Crystal  System  Theory  Remark  Result
pristine W(110)  one impact of a neutral 50 eV Ar atom, incident at 55° from the normal, on a line that passes 1.28 Å from W at the top and 1.59 Å from W at the top, slab at 0 K, depths below the host's highest atom, negative above it  r²SCAN molecular dynamics  one trajectory, not a mean  distance of the incident particle from the nearest target atom 26 fs into the simulation 2.19 Å; distance of the incident particle from the nearest target atom 30.4 fs into the simulation 1.76 Å; distance of the incident particle from the nearest target atom 33.3 fs into the simulation 1.63 Å; distance of the incident particle from the nearest target atom 44.7 fs into the simulation 2.07 Å; distance of the incident particle from the nearest target atom 62.7 fs into the simulation 2.50 Å; distance of the incident particle from the nearest target atom 84.8 fs into the simulation 3.56 Å
Si(100)(2×1)-Cl, one Cl per dimer atom, with F substituted for Cl at 3.4 nm⁻²  one impact of a neutral 25 eV Ar atom, incident along the normal, on a line that passes 1.55 Å from F 1.5 Å above the top and 1.89 Å from Si at the top, slab at 0 K, depths below the host's highest atom, negative above it  r²SCAN molecular dynamics  one trajectory, not a mean  distance of the incident particle from the nearest target atom 1.2 fs into the simulation 3.41 Å; distance of the incident particle from the nearest target atom 7.1 fs into the simulation 2.85 Å; distance of the incident particle from the nearest target atom 13 fs into the simulation 2.34 Å; distance of the incident particle from the nearest target atom 19 fs into the simulation 1.96 Å; distance of the incident particle from the nearest target atom 25.2 fs into the simulation 1.88 Å; distance of the incident particle from the nearest target atom 31.8 fs into the simulation 2.23 Å
reconstructed β-Si<sub>3</sub>N<sub>4</sub>(0001) surface, free of adsorbates  one impact of a neutral 25 eV Br atom, incident along the normal, aimed at a point 0.1 Å from the highest Si atom, on a line that passes 0.10 Å from Si 0.6 Å below the top and 1.66 Å from N at the top, slab at 0 K, depths below the host's highest atom, negative above it  r²SCAN molecular dynamics  one trajectory, not a mean  distance of the incident particle from the nearest target atom 1.2 fs into the simulation 3.70 Å; distance of the incident particle from the nearest target atom 9.2 fs into the simulation 3.15 Å; distance of the incident particle from the nearest target atom 17.2 fs into the simulation 2.64 Å; distance of the incident particle from the nearest target atom 25.3 fs into the simulation 1.99 Å; distance of the incident particle from the nearest target atom 32.4 fs into the simulation 1.61 Å; distance of the incident particle from the nearest target atom 36.4 fs into the simulation 1.69 Å
bare Si0.5Ge0.5(100), with buckled dimers (p(2×2))  one impact of a neutral 50 eV Ar atom, incident along the normal, aimed at a point 0.1 Å from the middle of the widest gap between the top atoms, on a line that passes 0.51 Å from Ge 2.9 Å below the top and 1.52 Å from Ge 4.3 Å below the top, slab at 0 K, depths below the host's highest atom, negative above it  r²SCAN molecular dynamics  one trajectory, not a mean  distance of the incident particle from the nearest target atom 28.8 fs into the simulation 1.40 Å; distance of the incident particle from the nearest target atom 53.6 fs into the simulation 1.87 Å; distance of the incident particle from the nearest target atom 85.5 fs into the simulation 2.66 Å; distance of the incident particle from the nearest target atom 115.4 fs into the simulation 3.15 Å; distance of the incident particle from the nearest target atom 144.4 fs into the simulation 4.22 Å